Simulation summary

crystal, space group, method, remark, highest phonon wavenumber at q = 0 (without LO–TO splitting) [1/cm]
Ta4Ru, I4/m, hybrid DFT (HSE06), without LO-TO splitting, 204